DFT results

PBEsol+D3(BJ) run on In2AlBN4 (No. 82), +2% uniaxial deformation along [110], cell otherwise fixed finished: strain-induced change in total energy = 4.823 meV per atom, uniaxial stress (tension positive) = 6.775 GPa
SevenNet-l3i5 (machine-learned potential) run on Li2AlGaI8 (No. 5), uniaxial strain ∥ [001]: +0.75% finished: strain-induced change in total energy = 0.035 meV per atom, uniaxial stress (tension positive) = 0.033 GPa
TM run on orthorhombic AgCNS (Pnnm), -3% biaxial strain in the (001) plane (remark: doubtful: it relaxed to a cell whose proportions differ from the given one's by over 8%) finished: strain-induced change in total energy = 4.636 meV per atom, mean biaxial stress (tension positive) = -1.118 GPa
LDA run on half-Heusler ScPdSb, +1% (001) biaxial strain finished: strain-induced change in total energy = 2.144 meV per atom, mean biaxial stress (tension positive) = 1.692 GPa
PBEsol run on ordered Ge0.3Si0.7 (No. 160), +0.75% (0001) biaxial strain finished: strain-induced change in total energy = 1.470 meV per atom, mean biaxial stress (tension positive) = 1.494 GPa
HSE06+D3(BJ) run on Hf2TiTe6 (No. 164), +2% (0001) biaxial strain, out-of-plane dimension fixed (remark: doubtful) finished: strain-induced change in total energy = 7.111 meV per atom
r²SCAN+D3(BJ) run on rhombohedral MoS2, uniaxial strain ∥ [0001]: +1% finished: strain-induced change in total energy = 0.121 meV per atom, uniaxial stress (tension positive) = 0.455 GPa
PET-MAD-S 1.6 (machine-learned potential) run on 2H-SiC, +0.8% (11-20) biaxial strain finished: strain-induced change in total energy = 2.091 meV per atom, mean biaxial stress (tension positive) = 4.000 GPa
LDA run on Al2CS (No. 115), applied [001]–[110] shear of +2.25% finished: strain-induced change in total energy = 2.006 meV per atom, shear stress = 1.906 GPa
r2SCAN run on MgNaAgSnS4 (No. 82), +2.4% uniaxial deformation along [001], cell otherwise fixed finished: strain-induced change in total energy = 2.270 meV per atom, uniaxial stress (tension positive) = 1.212 GPa
LDA run on BaTaNbO6 (No. 8), +1.5% uniaxial deformation along [001], cell otherwise fixed finished: strain-induced change in total energy = 1.633 meV per atom, uniaxial stress (tension positive) = 2.227 GPa
r²SCAN+rVV10 run on ZnN6 (P21/c), +1% biaxial strain in the (100) plane finished: strain-induced change in total energy = 0.350 meV per atom, mean biaxial stress (tension positive) = 0.393 GPa
rVV10 run on HfSn2S4Se2 (Cm), -2.4% biaxial strain in the (001) plane finished: strain-induced change in total energy = 11.65 meV per atom, mean biaxial stress (tension positive) = -3.259 GPa
PBEsol run on perovskite KZnF3 (Pm-3m), +3% biaxial strain in the (001) plane, other dimensions held finished: strain-induced change in total energy = 10.87 meV per atom, mean biaxial stress (tension positive) = 4.719 GPa
PBEsol run on AcAgOSe (No. 129), +0.5% (110) biaxial strain finished: strain-induced change in total energy = 0.388 meV per atom, mean biaxial stress (tension positive) = 0.605 GPa
PET-OMAD-S (machine-learned potential) run on Mg2SnS3O (No. 8), applied [001]–[010] shear of +5.4% finished: strain-induced change in total energy = 3.341 meV per atom, shear stress = 0.924 GPa
PBEsol+D3(BJ) run on ordered HgS0.5Te0.5 (No. 115), +3% (001) biaxial strain, out-of-plane dimension fixed finished: strain-induced change in total energy = 16.37 meV per atom, mean biaxial stress (tension positive) = 3.022 GPa
r²SCAN+D3(BJ)-ATM run on VRhZn (P4/nmm), -3% biaxial strain in the (001) plane, other dimensions held finished: strain-induced change in total energy = 37.52 meV per atom, mean biaxial stress (tension positive) = -16.22 GPa
PBEsol run on NH4At (No. 44), +2% (001) biaxial strain finished: strain-induced change in total energy = 0.810 meV per atom, mean biaxial stress (tension positive) = 0.358 GPa
PBEsol run on PbSnSSe (No. 160), -3% (0001) biaxial strain finished: strain-induced change in total energy = 12.28 meV per atom, mean biaxial stress (tension positive) = -2.469 GPa
r2SCAN run on foordite (SnNb2O6), -1.5% (001) biaxial strain finished: strain-induced change in total energy = 4.289 meV per atom, mean biaxial stress (tension positive) = -3.564 GPa
r2SCAN run on Al2NP (No. 26), uniaxial strain ∥ [010]: -3% finished: strain-induced change in total energy = 7.893 meV per atom, uniaxial stress (tension positive) = -5.573 GPa
PBEsol run on Sc2InGaO6 (No. 164), uniaxial strain ∥ [0001]: -3% finished: strain-induced change in total energy = 8.262 meV per atom, uniaxial stress (tension positive) = -7.048 GPa
CHGNet 0.3.0 (machine-learned potential) run on In4N2PSb (No. 156), -2% (0001) biaxial strain (remark: doubtful: it relaxed to a cell whose proportions differ from the given one's by over 8%) finished: strain-induced change in total energy = 2.942 meV per atom, mean biaxial stress (tension positive) = -0.934 GPa